scalar-relativistic r2SCAN predicts that a free pair of neutral cadmium and iodine atoms (lowest-lying state found, taken as positive with the positive pole at I) has a dipole moment (1.4 Å apart) of 0.78 D, a dipole moment (1.5 Å apart) of 0.59 D, a dipole moment (1.6 Å apart) of 0.43 D, a dipole moment (1.8 Å apart) of 0.08 D, a dipole moment (2 Å apart) of -0.38 D and a dipole moment (2.2 Å apart) of -1.00 D.
scalar-relativistic r2SCAN gives a free pair of neutral rubidium and yttrium atoms (lowest-lying state found, taken as positive with the positive pole at Y) a dipole moment (0.7 Å apart) of -1.65 D, a dipole moment (0.8 Å apart) of -1.81 D, a dipole moment (0.9 Å apart) of -0.68 D, a dipole moment (1 Å apart) of -0.77 D, a dipole moment (1.1 Å apart) of -0.42 D and a dipole moment (1.2 Å apart) of -0.55 D.
PBE0-D3(BJ) predicts that gaseous IrHF4 (remark: spin-orbit coupling is treated only roughly; a ground state's spin is unsure) has a dipole moment of 0.50 D, a HOMO energy of -9.07 eV, a calculated HOMO-LUMO gap of 2.80 eV, a zero-point energy of 43.1 kJ/mol, a standard entropy at 298 K of 344 J/(mol K) and a harmonic wavenumber of the strongest infrared band of 670 cm-1.
scalar-relativistic r2SCAN predicts that an isolated pair of neutral B and Ga atoms (lowest electronic state found, positive if the Ga end is positive) has a dipole moment (1.4 Å apart) of 0.76 D, a dipole moment (1.5 Å apart) of 0.80 D, a dipole moment (1.6 Å apart) of 0.90 D and a dipole moment (1.8 Å apart) of 1.16 D.
ωB97M-V without VV10//ωB97X-D3(BJ) gives gaseous SiPhCl3 (name: trichloro(phenyl)silane) a dipole moment of 2.64 D.
ωB97M-V without VV10//ωB97X-D3(BJ) gives gaseous PbH4 (name: lead tetrahydride) a dipole moment of 0.00 D.
scalar-relativistic r2SCAN gives a free pair of neutral gallium and krypton atoms (lowest-lying state found, taken as positive with the positive pole at Kr) a dipole moment (1.2 Å apart) of 4.93 D, a dipole moment (1.3 Å apart) of 5.13 D, a dipole moment (1.4 Å apart) of 5.23 D, a dipole moment (1.5 Å apart) of 5.24 D, a dipole moment (1.6 Å apart) of 5.15 D and a dipole moment (1.8 Å apart) of 4.71 D.
scalar-relativistic r2SCAN predicts that an isolated pair of neutral Li and Be atoms (lowest electronic state found, positive if the Be end is positive) has a dipole moment (0.05 Å apart) of 0.01 D, a dipole moment (0.07 Å apart) of 0.04 D, a dipole moment (0.1 Å apart) of 0.28 D, a dipole moment (0.125 Å apart) of -0.19 D, a dipole moment (0.15 Å apart) of -0.27 D and a dipole moment (0.2 Å apart) of -0.44 D.
scalar-relativistic r2SCAN predicts that a free pair of neutral sodium and xenon atoms (lowest-lying state found, taken as positive with the positive pole at Xe) has a dipole moment (2 Å apart) of 3.45 D, a dipole moment (2.2 Å apart) of 3.55 D, a dipole moment (2.4 Å apart) of 3.49 D, a dipole moment (2.6 Å apart) of 3.28 D, a dipole moment (2.8 Å apart) of 2.94 D and a dipole moment (3 Å apart) of 2.54 D.
ωB97M-V without VV10//ωB97X-D3(BJ) predicts that gaseous GeMe3(iPr) (name: isopropyltrimethylgermane) has a dipole moment of 0.13 D.
ωB97M-V without VV10//ωB97X-D3(BJ) predicts that gaseous ScHCl2 (name: dichlorohydridoscandium) has a dipole moment of 0.33 D.
PBE0-D3(BJ) gives gaseous [MoBr5]2 (remark: a ground state's spin is unsure) a dipole moment of 0.00 D, a HOMO energy of -7.57 eV, a calculated HOMO-LUMO gap of 2.24 eV, a zero-point energy of 25.5 kJ/mol, a standard entropy at 298 K of 698 J/(mol K) and a harmonic wavenumber of the strongest infrared band of 272 cm-1.